Ca4Zn3Sn in R-3m, No. 166 | PET-MAD-S 1.6 (machine-learned potential) | bulk modulus B_0 35 GPa
Pd7Al3 in C2/m, No. 12 | MEAM (force field) | bulk modulus B_0 171 GPa
Ga2Al5P4Sb3 in R3m, No. 160 | MACE-MPA-0 (machine-learned potential) | bulk modulus B_0 70 GPa
ZrGeO4 in I41/amd | rigid-ion Morse (force field) | bulk modulus B_0 234 GPa; vs lab value: ZrGeO4 (I41/a): bulk modulus = 238 GPa
Ba2SnTe3 in P-3m1, No. 164 | MACE-MPA-0 (machine-learned potential) | bulk modulus B_0 31 GPa
BaSrIn in F-43m, No. 216 | PBEsol | bulk modulus B_0 19 GPa
SnSi5N8 in F-43m, No. 216 | PET-OMAD-S+D3(BJ) (machine-learned potential) | bulk modulus B_0 278 GPa
Hf4PdPtNi2Si4 in Pm, No. 6 | PBEsol | bulk modulus B_0 165 GPa
CoNiSn4 in R-3m, No. 166 | PBEsol | bulk modulus B_0 102 GPa
Sc2HfIn3 in P4/mmm, No. 123 | MACE-MPA-0 (machine-learned potential) | bulk modulus B_0 76 GPa
barium antimonate in P-31m, No. 162 | r2SCAN | bulk modulus B_0 97 GPa
Ti3PdNi2 in P4/mmm, No. 123 | PET-OMat-S (machine-learned potential) | bulk modulus B_0 140 GPa